DFT results

compound	space group	system	method	remark	surface energy [J/m2]
Fe-Co-Pd compound Fe$_2$Co$_3$Pd$_3$	P3m1	(11$\bar{2}$0) face, t$_{film}$ = 4.0 Å	HISS	doubtful: it includes the strain energy of another functional's geometry	1.7